First-principles data

With ωB97M-V//PBE0-D3(BJ), we obtain for the gas-phase reaction PbMe → Pb + Me (remark: spin-orbit coupling is treated only roughly) a BDE at 298 K of 145.1 kJ/mol, a Gibbs free energy of reaction at 298 K and 1 bar of 116 kJ/mol, a Gibbs free energy of reaction at 500 K and 1 bar of 96 kJ/mol and a Gibbs free energy of reaction at 700 K and 1 bar of 76 kJ/mol.
Calculations on the gas-phase reaction ZrCp2F2 → ZrCp2F + F with r²SCAN-D4//PBE0-D3(BJ) (remark: not checked against measurements) yield a BDE at 298 K of 580.5 kJ/mol.
Calculations on the gas-phase reaction AsCl3 → AsCl2 + Cl with CCSD(T)//PBE0-D3(BJ) yield a BDE at 298 K of 297.3 kJ/mol.
Calculations on the gas-phase reaction Ga(iPr-fmd)3 → Ga(iPr-fmd)2 + iPr-fmd (iPr-fmd: N,N'-diisopropylformamidinato) with PBE0-D3(BJ) (remark: not checked against measurements) yield a BDE at 298 K of 349.1 kJ/mol and a reaction entropy at 298 K and 1 bar of 248 J/(mol K).